With HSE06 ΔSCF on r2SCAN+rVV10 geometries, we obtain for a C atom (in C4H13HfN2O; bonded to 3 H and N; one of 4 alike) of the adsorbed product of the step O-Hf(NMe2)3* + H2O → O-Hf(NMe2)2(OH)* + HNMe2 (earlier: Hf(NMe2)4 binds at O-H and loses NMe2 as HNMe2) on HfO₂(001) (monoclinic, hydroxylated, bridging OH at 7.6 nm⁻²) (coverage 0.95 × 10¹⁴ cm⁻²) (remark: not checked against measurements; the product may have lower forms) a C 1s binding-energy shift relative to gas-phase Hf(NMe2)4 (C bonded to 3 H and N), averaged over 8 atoms of this kind of -0.37 eV.
With PBEsol ΔSCF on r2SCAN+rVV10 geometries, we obtain for a C atom (in C12H21O5Ti; bonded to 3 C and Ti; C-C 1.38 to 1.52 Å, C-Ti 2.65 Å; one of 2 alike) of the adsorbed product of the step O-Ti(C5Me5)(OMe)2* + O3 → O-Ti(OMe)2(C5Me5O3)* (earlier: Ti(C5Me5)(OMe)3 binds at O-H and loses OMe as MeOH) on α-cristobalite SiO₂(101) with 4.9 Q³ silanols/nm² (coverage 0.61 × 10¹⁴ cm⁻²) (remark: not checked against measurements; the product may have lower forms) a core-level C 1s binding-energy shift (relative to C bonded to 3 C and Ti in gaseous Ti(C5Me5)(OMe)3) of 0.29 eV.
With PBEsol ΔSCF on r2SCAN+rVV10 geometries, we obtain for a C atom (in C2H6Al; bonded to 3 H and Al; one of 2 alike) of the adsorbed product of the step O-H* + AlMe3 → O-AlMe2* + CH4 on (OH + H)/Ge(100)-(2×1) (one pair per dimer, all OH on one side of the row) (coverage 0.78 × 10¹⁴ cm⁻²) (remark: not checked against measurements; the product may have lower forms) a ΔE_B(C 1s) relative to gaseous Me3Al (reference C bound to 3 H and Al) of -1.70 eV.
Calculations on a C atom (bonded to 1 C at 1.51 Å and 3 Si at 1.94 to 1.98 Å; bonded to the added C; 1.1 Å into the 4H-SiC from the interface) at interstitial C (charge +1; spin moment 1 μB; 0.9 Å into the 4H-SiC from the interface) in a stack of SiO₂ on a 4H-SiC(11̄00) substrate with HSE06 ΔSCF (remark: atoms' shifts narrowly missed their lab check; one small model of the interface; the mean of any spin-split line; includes a wider rearrangement of the stack; atoms move off their sites) yield a C 1s core-level shift (CLS) referenced to the average binding energy inside the 4H-SiC with the defect absent of 1.70 eV.
Calculations on a C atom (bonded to 2 H, C and Al; C-C 1.54 Å, C-Al 2.00 Å) of intact adsorbed AlEt3 on bare, unpassivated (1̄11) surface of the monoclinic polymorph of ZrO₂ (coverage 0.75 × 10¹⁴ cm⁻²) with r2SCAN ΔSCF on r2SCAN+rVV10 geometries (remark: not checked against measurements) yield a ΔBE(C 1s) vs. C bonded to 2 H, C and Al in AlEt3(g) of -0.92 eV, an initial-state effect on the C 1s BE shift, referenced to C with 2 H, C and Al neighbours in gas-phase triethylaluminium of 0.28 eV and a final-state effect on the C 1s core-level binding-energy shift relative to C bonded to 2 H, C and Al in gas-phase Al(C2H5)3 of -1.20 eV.
Calculations on a C atom (bonded to 2 H, C and Al; one of 3 alike) of intact adsorbed AlEt3 on β-Si₃N₄(0001) with 6.0 F and 6.0 NH per nm² (coverage 0.67 × 10¹⁴ cm⁻²) with r2SCAN ΔSCF on r2SCAN+rVV10 geometries (remark: not checked against measurements; at best metastable, as a reacted form is lower) yield a ΔBE(C 1s) vs. C bonded to 2 H, C and Al in AlEt3(g) of -1.16 eV, an initial-state effect on the C 1s BE shift, referenced to C with 2 H, C and Al neighbours in gas-phase triethylaluminium of -0.37 eV and a final-state effect on the C 1s core-level binding-energy shift relative to C bonded to 2 H, C and Al in gas-phase Al(C2H5)3 of -0.79 eV.
Calculations on a C atom (in a molecule with no bond to the surface; bonded to H, O and C) of intact adsorbed benzaldehyde on hydroxylated α-Al₂O₃(0001) slab carrying 15.3 bridging OH groups per square nanometer of surface (coverage 0.73 × 10¹⁴ cm⁻²) with HSE06 ΔSCF on r2SCAN+rVV10 geometries (remark: not checked against measurements; less sure, as electrons probably drifted into a level that the hole pulls down) yield a core-level C 1s binding-energy shift (relative to C bonded to H, O and C in gaseous benzaldehyde) of -1.14 eV.
With RPBE ΔSCF on r2SCAN+rVV10 geometries, we obtain for a C atom (in C9H15Pt; bonded to H, 2 C and Pt; one of 4 alike) of the adsorbed product of the step Pt(MeCp)Me3 → C9H15Pt* + H* (Pt(MeCp)Me3 dissociates at a C-H bond of the ring's methyl) on 0.25 ML O(hcp)/Ru(0001)-(2×2) (coverage 0.99 × 10¹⁴ cm⁻²) (remark: not checked against measurements; the product may have lower forms) a core-level C 1s binding-energy shift (relative to C bonded to H, 2 C and Pt in gaseous Pt(MeCp)Me3, C-C 1.43 Å, C-Pt 2.33 Å, after adding the adsorbate-free surface's work function) of -0.34 eV.
With HSE06 ΔSCF on r2SCAN+rVV10 geometries, we obtain for a C atom (in C2H5Zn; bonded to 2 H, C and Zn, and to Si of the surface) of reacted ZnEt2 (split into C2H5Zn (on C and Si) and C2H5 (on Si)) on bare 4H-SiC(112̄0) (coverage 0.93 × 10¹⁴ cm⁻²) (remark: not checked against measurements; other products may be lower) a core-level C 1s binding-energy shift relative to C bonded to 2 H, C and Zn in gaseous ZnEt2 of 0.54 eV.